DFT results

We ran ωB97M-V/SMD//B3LYP-D4 on the second intermediate in the aqueous cleavage of the Si-N bond of Si(NHSiH3)2(NH2)-NHSiH3 (a cluster model of silicon nitride) by HF with H3PO4 (3 further explicit waters, etchant at 1 mol/L, its parts already together, associative path; at this point: adduct) and found that its Wiberg bond order (WBO) of the silicon–nitrogen bond to the leaving group is 0.55, its q_IAO(central Si) is 1.76 e, its intrinsic atomic orbital (IAO) charge of the departing nitrogen is -0.96 e and its Wiberg bond index of the newly formed Si–F bond is 0.45.

When the F-decorated V_N near the interface between Si3N4 and the polar Al0.25Ga0.75N surfaces (3.9 Å from interface 1 on the Al0.25Ga0.75N side, metal-face Al0.25Ga0.75N(0001) in contact with Si3N4) is calculated with TASK (remark: one site in one model; shallow levels aren't counted), the preferred charge state in the p-type limit (Fermi level at the Al0.25Ga0.75N VBM) is 2 e and the charge state with the lowest formation energy for EF at the CBM of Al0.25Ga0.75N is 0.00 e.

We ran HSE06-D3//r2SCAN+rVV10 on Si2H6/bixbyite-Y2O3(111) (clean surface) (undissociated, 0.52 molecules/nm²) (remark: not checked against measurements; at best metastable, as a reacted form is lower in r2SCAN+rVV10) and found that its adsorption energy E_ads (negative = exothermic) is -1.67 eV.

When a Ga atom (bonded to 4 O; 3.91 Å from the defect) at interstitial H (charge -1; as a hydroxyl; nearest metals Ga at 2.4 Å, In at 2.5 Å, In at 2.6 Å, Ga at 2.6 Å and Ga at 2.8 Å) in amorphous indium-gallium oxide (1:1 In:Ga) is calculated with LAK on r2SCAN geometries (remark: such values missed their lab check; a learned potential made the glass; it may ionize in a larger cell; metals trap two of the electrons, and in HSE06 such forms are almost never as stable as charge +1; includes a lasting rearrangement of the glass), the ⁷¹Ga NMR quadrupolar coupling parameter C_Q is -10.2 MHz.